Formula  Symmetry  Method  Density of states at the Fermi level [per eV per atom]
LaPd12  I4/mmm  r2SCAN meta-GGA  1.31
Ag4AuO4  I4/m  r2SCAN meta-GGA  0.44